Task: estimate the PBEsol result for Ti3Fe2Co [Cm, monoclinic] (with the lattice vectors of Mn3Fe2Co).
Answer: density of states N(E) averaged over approximately EF ± 0.2 eV 0.979 states/eV per atom, DOS spin polarization near EF 10.82 % and maximum local spin moment 0.867 Bohr magnetons

Task: estimate the rVV10 result for C6H18Cr2N12 [R-3] (at 4 GPa).
Answer: magnetic moment 0.16 μB/atom

Task: estimate the LDA+SOC result for Pt2S2SeTe [P21/m, monoclinic].
Answer: density of states N(E) averaged over approximately EF ± 0.4 eV 0.243 states/eV per atom

Task: estimate the PET-OMAD-S (machine-learned potential) result for Li2Ba2AsBi [Ama2].
Answer: Voigt–Reuss–Hill shear modulus 23.59 GPa, Hill-averaged Young's modulus 56.58 GPa, maximum zone-centre vibrational frequency of the computational cell 346.8 cm^-1, total-energy difference E − E(ordered P-6m2) -2.855 meV/atom, polycrystalline Poisson's ratio ν (Hill average) 0.199 and polycrystalline P-wave velocity 3.411 km/s